Calculated properties

With r2SCAN+rVV10, we obtain for a Mo atom (bonded to 6 C, and to 4 Mo of the surface) of intact adsorbed Mo(C6H6)2 on bare Mo(110) slab (surface coverage 0.89 nm⁻²) (remark: partly dissociated, with a bond stretched by over 18%) a shortest Mo–C bond of 2.12 angstrom, a length of the longest molybdenum–carbon bond of 2.37 angstrom, a shortest bond length Mo-Mo (to the surface) of 2.53 Å, a longest bond length Mo-Mo (to the surface) of 2.93 Å and a vertical distance above the highest heavy atom of the adsorbate-free surface of 2.0 angstrom.
With r2SCAN+rVV10, we obtain for a Mo atom (in a molecule with no bond to the surface; bonded to 12 C) of intact adsorbed Mo(C6H6)2 on α-cristobalite SiO2(101) surface with 4.9 single silanol groups per nm² (surface coverage 0.61 nm⁻²) a shortest Mo–C bond of 2.27 angstrom, a length of the longest molybdenum–carbon bond of 2.32 angstrom and a vertical distance above the highest heavy atom of the adsorbate-free surface of 2.6 angstrom.
Calculations on a Mo atom (in C6MoO6; bonded to 6 C, and to 2 Ta of the surface) of reacted Mo(CO)6 (split into C5MoO5 (on Ta) and CO (on Ta)) on bare θ-TaN(0001), ending in Ta (surface coverage 1.12 nm⁻²) with r2SCAN+rVV10 (remark: the surface is metastable, as it has a lower form; other products may be lower) yield a shortest Mo–C bond of 2.00 angstrom, a length of the longest molybdenum–carbon bond of 2.64 angstrom, a length of the shortest bond from molybdenum to surface tantalum of 2.77 angstrom, a longest adsorbate–surface Mo–Ta bond of 2.86 angstrom and a vertical distance above the highest heavy atom of the adsorbate-free surface of 2.3 angstrom.